Computed values

With r2SCAN, we obtain for trigonal CaYPt$_2$Ga$_2$ (P$\bar{3}$m1) a mean Ca Bader volume of 13.8 Å3, a mean Y Bader volume of 14.4 Å3, a mean Pt Bader volume of 29.4 Å3 and a mean Ga Bader volume of 18.3 Å3.